Sc₃BTl [Pm3̄m]
functional: PBEsol
electronic DOS in a window of about ±0.2 eV centered on the Fermi energy: 0.869 states/eV per atom

In₃GaTe₃Se [Immm], +1.6% uniaxial strain along [100]
functional: r²SCAN
electronic DOS in a window of about ±0.2 eV centered on the Fermi energy: 0.400 states/eV per atom
applied uniaxial stress (σ > 0 for tension): 1.186 GPa

A15 Cr₃Si, -2.4% biaxial strain in the (111) plane
functional: PBEsol
electronic DOS in a window of about ±0.2 eV centered on the Fermi energy: 0.687 states/eV per atom

MoSi2-type Hf2Cu [I4/mmm], -1.6% biaxial strain in the (001) plane
functional: r²SCAN+SOC
electronic DOS in a window of about ±0.2 eV centered on the Fermi energy: 0.449 states/eV per atom
mean carrier speed at the Fermi energy: 4.003 10⁵ m/s

LiOsO3 [R-3c], +1.5% biaxial strain in the (0001) plane
functional: LDA
electronic DOS in a window of about ±0.2 eV centered on the Fermi energy: 0.520 states/eV per atom

NbCo₂Al [P4/mmm]
functional: PBEsol
electronic DOS in a window of about ±0.2 eV centered on the Fermi energy: 0.756 states/eV per atom
mean carrier speed at the Fermi energy: 3.723 10⁵ m/s

Lu₈Te [P6̄2m], -1% uniaxial strain along [11-20]
functional: PBE
electronic DOS in a window of about ±0.2 eV centered on the Fermi energy: 1.006 states/eV per atom
ΔE vs. the undeformed cell: 0.738 meV atom⁻¹
applied uniaxial stress (σ > 0 for tension): -0.837 GPa

NbW [Pm3̄m]
functional: PBEsol
electronic DOS in a window of about ±0.2 eV centered on the Fermi energy: 0.567 states/eV per atom
mean carrier speed at the Fermi energy: 8.415 10⁵ m/s

ordered Hf₀.₅Zr₀.₅N [C2/m]
functional: LDA (VWN)
electronic DOS in a window of about ±0.2 eV centered on the Fermi energy: 0.252 states/eV per atom

GaVCGe [P3m1], at 1.5 GPa
functional: PBEsol
electronic DOS in a window of about ±0.2 eV centered on the Fermi energy: 0.617 states/eV per atom
spin polarisation of the electronic states near the Fermi level: -20.44 %
max. atomic spin moment m_s: 1.344 μB

B2 ScRu [Pm3̄m], -0.75% biaxial strain in the (001) plane
functional: PBE
electronic DOS in a window of about ±0.2 eV centered on the Fermi energy: 0.951 states/eV per atom
mean carrier speed at the Fermi energy: 5.016 10⁵ m/s
ΔE vs. the undeformed cell: 1.663 meV atom⁻¹
average in-plane normal stress (+ tensile, − compressive): -2.009 GPa

Ag₆InSn [P4/mmm], +2% uniaxial strain along [001]
functional: LDA
electronic DOS in a window of about ±0.2 eV centered on the Fermi energy: 0.305 states/eV per atom